Simulation summary

| Compound | Symmetry | Case | Functional | Remark | Result |
|---|---|---|---|---|---|
| gas-phase ligand exchange IrCp(CO)2 + Al(CH3)3 → Ir(CH3)(CO)2 + Al(CH3)2Cp | - | - | transition-state theory with Eckart tunneling on ωB97M-V//ωB97X-D3(BJ) | not checked against measurements; one step's saddle wasn't found in DFT | log₁₀ of the rate coefficient in cm³ molecule⁻¹ s⁻¹ at 100 °C in the high-pressure limit -32.0; log₁₀ of the rate coefficient in cm³ molecule⁻¹ s⁻¹ at 200 °C in the high-pressure limit -27.5; log₁₀ of the rate coefficient in cm³ molecule⁻¹ s⁻¹ at 300 °C in the high-pressure limit -25.3; log₁₀ of the rate coefficient in cm³ molecule⁻¹ s⁻¹ at 400 °C in the high-pressure limit -23.7 |
| the reaction Si(CH3)3(OC(CF3)(CHC(CF3)(O)))* → hfac* + Si(CH3)3* on Cu(111) | - | hfac: hexafluoroacetylacetonate | r2SCAN+rVV10//rev-vdW-DF2 | not checked against measurements | ΔrE for separately adsorbed species 0.57 eV |
| amorphous Si3N4 with 4.3×10¹⁴ cm⁻² NH2 and 4.3×10¹⁴ cm⁻² NH | - | reaction [C2H3O2]* + Mo(C6H6)2 → [C2H3O2]Mo(C6H6)* + C6H6 at a full inhibitor layer of acetic acid (bound by AcOH + NH2* → C2H3O2* + NH3; 4.3 per nm²), less one molecule per cell,, 1.16 nm² cell | HSE06-D3(BJ)//r2SCAN+rVV10 | not checked against measurements; a structure isn't fully relaxed; its edge-sharing tetrahedra may be unusually reactive; one patch of a glass that a learned potential made; the separated products may be too high; the slab has a lower form | net reaction energy with reactants and products at infinite separation -0.02 eV |
| diamond cubic Si | Fd-3m | H on Si's site, charge +1, H relaxed off the site, like an interstitial beside a vacancy, no free-carrier scattering, 1e20 defects/cm³ | r2SCAN + T-matrix and Boltzmann transport | this method missed its lab check on dopants that give free carriers; rough, as an atom is too loosely held to be harmonic | κL at 200 K 61.9 W/m-K; κL at 400 K 39.5 W/m-K; κL at 600 K 30.1 W/m-K |
| SiH3(NMe2) adsorbed on dried amorphous SiO2, with strained, exposed Si and 1.4 free OH per nm² | - | coverage 0.69 per nm², reacted: split into SiC2H8N (on O) and H (on Si), 1 Si-H bond opened | ωB97M-V//r2SCAN+rVV10 | the same calculation in r2SCAN+rVV10 missed its lab check; one small patch, and a learned potential made the glass; the surface is metastable, as it has a lower form; other products may be lower | reactive adsorption energy relative to the gas-phase molecule (negative = exothermic) -3.31 eV |
| monoclinic hafnium oxide | #14 | interstitial iron (Fe_i), charge +2, spin 2, about Ci symmetry, nucleus: Hf with 7 O at 2.04 to 2.24 Å and 1 Fe at 2.54 Å, 2.54 Å from the atom with the most spin, mean of 2 alike | r2SCAN on HSE06 geometries | - | integrated spin magnetization in the atom's Voronoi volume -0.028 electrons |
| (3 NH2 + 1 NH3) per 4 top Al atoms on AlN(0001) | - | reaction Ru(acac)2(CO)2 → Ru(acac)2(CO)* + CO (Ru(acac)2(CO)2 = bis(acetylacetonato)dicarbonylruthenium), 1.00 nm² cell, gas at 10 Pa | transition-state theory on HSE06-D3(BJ)//r2SCAN+rVV10 | r2SCAN+rVV10 missed its lab check on sticking probabilities; crowded by its periodic images; the polar slab has an unscreened field; with estimated vibrations | base-10 logarithm of the unimolecular rate constant from the adsorbed state in s⁻¹ at 250 °C -7.2 |
| substitutional Ni on one Si site 1.5 Å below the Si-terminated IrSi(011) surface | - | axes b < a < c | r2SCAN+rVV10 on rescaled rev-vdW-DF2 geometries | the same calculation in rev-vdW-DF2 missed its lab check on pure metals | E_sub (Ni replacing Si, vs. solid Si and FM solid Ni) 2.58 eV; seg. energy (ref. like site at depth 4.5 Å, negative favors this site) -0.35 eV |
| cubic scandium oxide | - | lanthanum-on-scandium substitution (La_Sc), on the 8a site with 6 O neighbours at a mean 2.12 Å | DD-RSH-CAM | - | PL band width W(300 K) for electron capture by the +1 state 0.79 eV |
| one H2O molecule on free-standing monolayer 1H-MoS2 with one Mo vacancy | - | - | RPBE-D3(0) on r2SCAN+rVV10 geometries | r2SCAN+rVV10 missed its lab check on the few such cases measured | physisorption energy (negative if bound) -0.179 eV |
| NO* → N* + O* on Si-terminated tetragonal WSi2(112) | - | - | harmonic transition-state theory on r2SCAN+rVV10//rev-vdW-DF2 | the same calculation in rev-vdW-DF2 missed its lab check on barriers; the surface itself rearranges | log10 of the forward rate constant in s⁻¹ at 200 °C 10.9; log10 of the forward rate constant in s⁻¹ at 300 °C 11.3; log10 of the forward rate constant in s⁻¹ at 400 °C 11.6; log10(k_rev/s⁻¹) at 300 °C, per site at unit coverages -13.7 |
| lone Ag atom on a free-standing 1H-MoS2 sheet, one layer thick, with Re substituting for one Mo | - | where it lands, in a periodic sheet of 81 atoms | HSE06+rVV10 on r2SCAN+rVV10 geometries | - | highest occupied eigenvalue aligned to the electrostatic vacuum potential on the atom's side -4.47 eV; E_LUMO vs. vacuum level on the side with the atom -4.00 eV |
| SiClF3(ads) → SiClF2(ads) + F(ads) on Si-terminated RhSi(011) (MnP type, axes b < a < c) | - | - | optB88-vdW//rev-vdW-DF2 | the same calculation in rev-vdW-DF2 missed its lab check | transition-state energy relative to the adsorbed reactant 0.76 eV; TS energy vs. gas-phase reactant 0.36 eV |
| bare (110)-oriented molybdenum surface | - | ordered monolayer of the phosphonic acid C4H11O3P (R-PO(OH)2 → RPO3H* + ½ H2, R = butyl), 3.58 molecules per nm², 1 per cell | BEEF-vdW on rev-vdW-DF2 geometries | this kind of calculation missed its lab check; such changes were mostly too negative | work function shift relative to the uncoated surface -1.69 eV |
| gaseous AlBr3 | - | name: aluminium tribromide | PBE0-D3(BJ)//ωB97X-D3(BJ) | - | vertical ionization energy 10.40 eV; adiabatic ionization energy 10.26 eV |
| gas-phase oxidative addition Rh(hfac)(CO) + NH3 → RhH(hfac)(NH2)(CO) | - | hfac: hexafluoroacetylacetonate | transition-state theory with Eckart tunneling on PW6B95-D3(BJ)//ωB97X-D3(BJ) | the same calculation in ωB97M-V missed its lab check on rates; may be far slower at low pressure; the pair may be trapped as a complex | log₁₀ of the rate coefficient in cm³ molecule⁻¹ s⁻¹ at 100 °C in the high-pressure limit -14.8; log₁₀ of the rate coefficient in cm³ molecule⁻¹ s⁻¹ at 200 °C in the high-pressure limit -14.7; log₁₀ of the rate coefficient in cm³ molecule⁻¹ s⁻¹ at 300 °C in the high-pressure limit -14.6; log₁₀ of the rate coefficient in cm³ molecule⁻¹ s⁻¹ at 400 °C in the high-pressure limit -14.4 |